Computed values

compound; symmetry; functional; DOS near E_F (about ±0.2 eV) [states/eV per atom]
PbInNb6; Pm-3; PBEsol; 1.506